HSE gives the Co_Al defect in wurtzite AlN (charge -1, spin 3/2, about C3v symmetry, nucleus: Al with 4 N at 1.89 Å, 4.99 Å from the atom with the most spin) (remark: the isotropic part lacks core polarization) a ²⁷Al Fermi contact coupling A_iso of 1.03 MHz and an axial part b of the aluminum-27 hyperfine interaction (A∥ = A_iso + 2b) of 0.25 MHz.